Computed values

[DFT (r2SCAN)] YNbGe (P4/nmm): V/N = 21.2 Å³ per atom